Calculated properties

Within PBEsol, MnNi3Te3Se in R3m (remark: doubtful: the cells may be in different spin or electronic states, so their differences needn't come from the stated change) is found to have an energy of mixing from MnNi3Se4 and MnNi3Te4 in the P-43m structure of -8.953 meV/atom. Within r2SCAN, Ga substituting for Sn (Ga$_\text{Sn}$) in La$_{6}$Sn$_{2}$NO in #225 (1 in 8) is found to have a density of states within about 0.4 eV of the Fermi level of 0.704 states/eV per atom. Within LDA (VWN), a sheet of Y2CBr2 in R-3m (2 layers) (remark: doubtful) is found to have a hole mass (harmonic mean over directions) of 0.699 m_e. Within rVV10, a nanosheet of HfZrS$_{2}$Se$_{2}$ in #12 (3 layers) is found to have a hole mass (harmonic mean over directions) of 0.225 m_e. Within r2SCAN, the TiTe$_{4}$ (110) surface in #124 (9.1 Å film) is found to have a surface energy of 0.09 J/m2. Zr substituting for W in NbWMn4 in F-43m (1 in 4) was studied in HSEsol, where its density of states within about 0.4 eV of the Fermi level equals 0.568 states/eV per atom, its spin polarisation near the Fermi level equals 45.11 % and its largest spin moment on one atom equals 3.774 μB. A neutral C monovacancy (v$_\text{C}$) (site 6 of 6) in Ta$_{3}$NbV$_{2}$C$_{6}$ in #156 (48-atom cell) was studied in r²SCAN+D3(BJ), where its density of states within about 0.4 eV of the Fermi level equals 0.372 states/eV per atom. Within HSE06, a neutral P interstitial (P$_\text{i}$) in Na$_{3}$Ba$_{3}$PBi$_{2}$ in #157 (27-atom cell, from the pure elements) (remark: doubtful: it includes the strain energy of another functional's geometry) is found to have a defect formation energy of 0.29 eV.